Computed values

W2IrCo (P4/mmm), Ni substituting for Co, 1 in 8 / HSEsol / DOS within ~0.4 eV of E_F 0.358 states/eV per atom